Q: What does GGA-PBEsol give for Sn substituting for As in Ba2ScAsO6 (space group Fm-3m) (1 in 4)?
A: The energy of substitution is 0.70 eV.

Q: What does r2SCAN+rVV10 give for W replacing Pb (W_Pb) in B1 lead telluride (1 out of 16)?
A: The energy of substitution is 4.15 eV.

Q: What does r2SCAN+rVV10+SOC give for S substituting for Se (site 2 of 3) in HgZn5Se3Te3 (space group P3m1) (1 in 12) (remark: doubtful: it includes the strain energy of another functional's geometry)?
A: The energy of substitution is -0.17 eV.

Task: estimate the r²SCAN result for Sn replacing Ti (Sn_Ti) (site 3 of 4) in HfTi4C2N3 (space group R3m) (1 out of 16).
Answer: energy of substitution 6.42 eV